Simulation summary

compound & space group & case & theory & remark & result \\
\hline
In2AlNP2 & Imm2 & (010) surface, 3.9 Å film & LDA & doubtful: it includes the strain energy of another functional's geometry & surface energy 0.8 J/m2 \\
ordered Zr$_{0.5}$Ti$_{0.5}$N & P4mm & neutral Zr antisite on the Ti site (site 3 of 3), supercell size: 48 atoms & r²SCAN & - & density of states within about 0.4 eV of the Fermi level 0.384 states/eV per atom \\
In2 Mg1 Sr3 & P2/m & - & r²SCAN+D3(BJ) & - & density of states within about 0.4 eV of the Fermi level 0.631 states/eV per atom \\
As1 O1 P1 Th2 & P2/m & - & SevenNet-l3i5 (machine-learned potential) & - & formation energy -1.9 eV/atom \\
Au2 Ba1 Mg1 Zn2(10$\bar{1}$0) surface & P$\bar{3}$m1 & film thickness 11.7 Å & optB88-vdW & - & work function 3.3 eV \\
Cu3 Ni4(100) surface & I4/mmm & film thickness 3.7 Å & r²SCAN & - & mean distance to the nearest neighbour 2.365 Å; distance between the film's outermost nuclei 2.460 Å; shortest distance between two atoms 2.254 Å \\
ordered Cd$_{0.2}$Zn$_{0.8}$Te & I$\bar{4}$ & - & r²SCAN & - & volume 30 Å³/atom \\
lutetium fluoride & Pm$\bar{3}$m & neutral vacancy on the Lu sublattice, 32-atom host supercell, Lu-rich regime & r²SCAN+D3(BJ)-ATM & doubtful: it includes the strain energy of another functional's geometry & formation energy 20.8 eV \\